Calculated properties

- CaMg$_6$Lu (space group P$\bar{6}$m2): PBEsol+U elastic stiffness constant C$_{33}$ 80.75 GPa, elastic stiffness constant C$_{44}$ 20.05 GPa, ν (Hill average) 0.314, longitudinal wave velocity of the polycrystalline aggregate 4.365 km s⁻¹, polycrystalline shear wave velocity 2.274 km s⁻¹, Debye temperature Θ$_D$ from the average sound velocity 259.7 K
- AlSc6InN8 (space group C2/m): PET-OMat-S+D3(BJ) (machine-learned potential) (remark: without LO-TO splitting) highest optical phonon frequency at Γ 649 1/cm